We ran r²SCAN on AgCaSbO4 in I-4 and found that its electron effective mass is 0.49 m0.
When Zr3Pd4Bi2As2 in I-42m, tetragonal is calculated with HSE, the electron effective mass is 0.24 m0.
We ran r²SCAN on Mg3Te2Se in Immm, orthorhombic (remark: doubtful) and found that its electron effective mass is 0.25 m0.
When KRb3SeSO6 in P3m1, trigonal is calculated with GGA-PBEsol (remark: doubtful), the electron effective mass is 2.43 m0.
We ran PBEsol+D3(BJ) on CsRbAu2Te2Se4 in C2, monoclinic (remark: doubtful: the gap is so narrow that the bands may be inverted) and found that its electron effective mass is 0.16 m0.
We ran vdW-DF2 on Sc3Y2GaN6 in P-6m2, hexagonal and found that its electron effective mass is 0.57 m0.
When Cs6Ag3AuI2 in I4mm is calculated with AM05, the electron effective mass is 0.32 m0.
When Al4BAs5 in R3m is calculated with revTPSS, the electron effective mass is 0.11 m0.
When LiIrTe2 in R-3m, rhombohedral is calculated with r²SCAN, the electron effective mass is 0.47 m0.
We ran GGA-PBEsol on Cs2HSeI in P21/m, monoclinic and found that its electron effective mass is 0.35 m0.
We ran HISS on Ag2SnSSe2 in Cmc21, orthorhombic and found that its electron effective mass is 0.15 m0.
We ran MGGAC on sodium hexachlorotitanate in P-3m1, trigonal (remark: doubtful) and found that its electron effective mass is 2.57 m0.
We ran LDA on HgPb3Se3Te in R3m, rhombohedral and found that its electron effective mass is 0.18 m0.
When Cs4Cd2SeS3 in Cm, monoclinic is calculated with r²SCAN, the electron effective mass is 0.30 m0.
When Na2Al2SSe3 in C2 is calculated with TASK, the electron effective mass is 0.48 m0.
We ran LDA on Cs2Li4Br5Cl in I-42m, tetragonal and found that its electron effective mass is 0.35 m0.